First-principles data

With HSE06 hybrid DFT, we obtain for C on O's site next to Zr on Hf's site in monoclinic HfO2 (P21/c) (charge -1, spin 1/2, on the O site with 4 Hf at a mean 2.20 Å, about C1 symmetry, nucleus: O with 4 Hf at 2.13 to 2.28 Å, 2.66 Å from the atom with the most spin) (remark: this charge is never the stable one) a net p spin on the atom (in its PAW sphere) of 0.021 electrons.